Simulation summary

## PuCd₂NaO₆ (space group R3)
HSE06 results
calculated bandgap energy: 2.85 eV

## NiInB₂O₆ (space group P1̄)
HSE06 results
calculated bandgap energy: 2.05 eV

## dicalcium manganate (Ca₂MnO₄) (space group I4/mmm)
GW (G₀W₀@r2SCAN) results
calculated bandgap energy: 2.81 eV

## C₇H₁₂Cl₃CuNO (space group P1̄)
HSE06 results
calculated bandgap energy: 3.37 eV